Computed values

| formula | symmetry | functional | remark | mixing energy relative to InGa4Al3As8 and InGa4Al3Sb8 in the Pm structure [meV atom⁻¹] |
|---|---|---|---|---|
| Al3Ga4InSb6As2 | Pm | DFT-PBE | doubtful: it includes the strain energy of another functional's geometry | 16.17 |